{"formula": "β-Si₃N₄", "case": "antisite Si on the N sublattice, charge +1, C3 symmetry, atom: the defect's Si, with 1 N and 3 Si as neighbours", "xc": "r²SCAN", "single-atom (Einstein) wavenumber (stiffest axis, with all other atoms held) [cm-1]": 555, "single-atom (Einstein) wavenumber (middle axis, with all other atoms held) [cm-1]": 555, "single-atom (Einstein) wavenumber (softest axis, with all other atoms held) [cm-1]": 364}
{"formula": "acetic acid adsorbed on a free monolayer of h-BN", "case": "coverage 0.74 per nm², intact", "xc": "r2SCAN+rVV10", "net Bader charge on the adsorbate [e]": -0.01, "vacuum level shift on adsorption [eV]": -0.07}
{"formula": "Ru/o-Hf₀.₅Zr₀.₅O₂/Ru stack in short circuit ((111)-oriented Pca2_1 film, (0001)-oriented metal)", "case": "6 cation planes thick, ordered alloy, hcp Ru strained to fit the film, abrupt single-domain model, polarization counted from cubic fluorite, polarized from bottom to top, with one added O atom just under cation plane 2 from the bottom (by its place in the cubic fluorite), one per 45 Å², neutral cell", "xc": "RPBE on r2SCAN+rVV10 geometries", "remark": "not checked against measurements; the defect is spread over several sites", "formation energy of the added O (relative to O2 at 0 K, uncorrected) [eV]": -1.20}
{"formula": "gaseous MoCp(OH)2", "case": "name: (cyclopentadienyl)dihydroxomolybdenum", "xc": "binary-encounter-Bethe (BEB) theory on Hartree-Fock orbitals with an ωB97M-V threshold", "remark": "not checked against measurements; Hartree-Fock's electronic state may differ from DFT's; a ground state's spin is unsure", "total electron-impact ionization cross section at 8 eV [Å²]": 0.215, "total electron-impact ionization cross section at 10 eV [Å²]": 0.621, "total electron-impact ionization cross section at 12 eV [Å²]": 1.58, "total electron-impact ionization cross section at 15 eV [Å²]": 3.24, "total electron-impact ionization cross section at 20 eV [Å²]": 6.93, "total electron-impact ionization cross section at 30 eV [Å²]": 12.6}
{"formula": "saddle-point configuration for an inward O hop at the Si-terminated NbSi₂(101̄2) surface", "case": "the most weakly bound atom of an adsorbed layer of 4.9 O atoms/nm² (5 per cell), with the others left on the surface, between its most stable site up to 2.15 Å deep and that 2.15 to 4.3 Å deep", "xc": "rev-vdW-DF2", "vibrational frequency of O in the fixed host (lower of two modes across the path) [cm⁻¹]": 260, "vibrational frequency of O in the fixed host (higher of two modes across the path) [cm⁻¹]": 757}
{"formula": "splitting of chemisorbed CH₃NCH₂ into adsorbed CH₃NCH and a hydrogen adatom on Si-terminated C54-type TiSi₂(111)", "xc": "r2SCAN+rVV10//rev-vdW-DF2", "remark": "the same calculation in rev-vdW-DF2 missed its lab check", "activation barrier from the adsorbed reactant [eV]": 1.01, "energy of the transition state relative to the gas-phase reactant [eV]": -0.91}
{"formula": "HNMe2 adsorbed on 4H-SiC(0001), with one H on each top Si atom", "case": "molecular adsorption, coverage 1.02 nm⁻²", "xc": "RPBE-D3//r2SCAN+rVV10", "remark": "not checked against measurements", "adsorption energy (negative if bound) [eV]": -0.24}
{"formula": "the gas-phase reaction Ru(dmpd)2 + Si(OH)4 → Ru(OSi(OH)3)(dmpd) + Hdmpd", "case": "second reactant: a molecular model of a silanol, in a model with no Si-H; surface modeled: silica; Hdmpd: 2,4-dimethyl-1,3-pentadiene, dmpd: 2,4-dimethylpentadienyl", "xc": "ωB97M-V//ωB97X-D3(BJ)", "Eckart tunneling factor at the highest transition state (100 °C)": 1, "Eckart tunneling factor at the highest transition state (200 °C)": 1, "Eckart tunneling factor at the highest transition state (300 °C)": 1, "Eckart tunneling factor at the highest transition state (400 °C)": 1}
{"formula": "CoSi", "sg": "P213", "case": "free-standing 0.78 nm diameter [100] nanowire, 20 atoms per repeat, as Co10Si10, in a competing spin state with moments of up to 0.86 μB that sum to 2.71 μB", "xc": "RPBE on rescaled r2SCAN geometries", "remark": "functionals differ widely on its moments", "relative energy per 20-atom cell (above its spin state with moments of up to 0.77 μB that sum to 1.59 μB) [eV]": 0.011}
{"formula": "[Fe(H₂O)₆]³⁺(aq) + NO₃⁻(aq) ⇌ [Fe(NO₃)(H₂O)₅]²⁺(aq) + H₂O", "case": "ligand, in any protonation state: nitrate", "xc": "ωB97M-V/SMD//B3LYP-D4 with no outer waters", "remark": "this method missed its lab check; the method's mean absolute error on like measurements is 8.1 log units", "log10 of the binding constant at 25 °C": 4.6, "standard Gibbs energy of reaction at 25 °C [kJ/mol]": -26.5}
{"formula": "excess Sb atom dissolved in fluorosilicate glass (SiOF) at 7% F", "case": "q = +2, EF = Eg/2 above the VBM, average of the lowest-energy sites of all cells", "xc": "HSE06 on r2SCAN geometries", "remark": "not checked against measurements; the glass is a bond-switching model", "solution energy (against a free Sb atom) [eV]": 2.12}
{"formula": "a parallel bilayer of WS2 in AbA BcB stacking", "case": "at -1% biaxial strain, sites lettered from the bottom, anions in capitals", "xc": "HSE06-D3(BJ) on r2SCAN+rVV10 geometries", "remark": "not checked against measurements", "electrostatic potential step (vacuum above minus below) [mV]": -44.8}
{"formula": "Li₂BaSi", "sg": "Pmmn", "case": "at the r2SCAN equilibrium geometry, lattice constants ordered a < c < b", "xc": "LAK + Boltzmann transport with a constant relaxation time", "remark": "the same calculation in r2SCAN missed its lab check on Hall coefficients for a constant mean free path; its Fermi surface is small, so slight doping could change this greatly; the mean Hall coefficient's sign depends on the scattering that is assumed; so anisotropic that a polycrystal's value can lie far from the mean", "ordinary weak-field Hall coefficient at 295 K (negative if electron-like) (field along a) [×10⁻¹⁰ m³/C]": -261, "ordinary weak-field Hall coefficient at 295 K (negative if electron-like) (field along b) [×10⁻¹⁰ m³/C]": -440, "ordinary weak-field Hall coefficient at 295 K (negative if electron-like) (field along c) [×10⁻¹⁰ m³/C]": 858, "ordinary weak-field Hall coefficient at 295 K (negative if electron-like) (averaged over directions) [×10⁻¹⁰ m³/C]": 52.4}
{"formula": "gas-phase reaction VO(OiPr)3 → V(O)H(OiPr)2 + Me2CO", "xc": "r2SCAN-D4//PBE0-D3(BJ)", "remark": "not checked against measurements", "reaction enthalpy at 298 K [kJ/mol]": 189.3}
{"formula": "Mo", "sg": "Im-3m", "case": "He trapped at a vacancy, He next to 14 Mo, including the vacancy's formation, He taken from He gas", "xc": "r2SCAN+rVV10 on rescaled r2SCAN geometries", "remark": "not checked against measurements", "solution energy (without zero-point energy) [eV]": 4.90, "solution energy (with zero-point energy from r2SCAN) [eV]": 4.98}
{"formula": "Ce-doped t-Hf₀.₅Zr₀.₅O₂ (P42/nmc, 6.25% Ce on cation sites)", "case": "epitaxially strained to the (111) plane of the polar phase at +3% biaxial strain, in its own lowest-energy orientation, single Hf₁₅Zr₁₅Ce₂O₆₄ SQS", "xc": "DFT-LDA", "remark": "the same calculation in r2SCAN+rVV10 missed its lab check; the tetragonal cell is distorted, and is tetragonal only on average", "mean static permittivity (at fixed strain)": 27.2, "static permittivity normal to the film (at fixed strain, with its fourfold axis at about 55° to the film's normal)": 24.2, "lowest principal static permittivity (at fixed strain)": 20.9, "middle principal static permittivity (at fixed strain)": 28.5, "highest principal static permittivity (at fixed strain)": 32.3}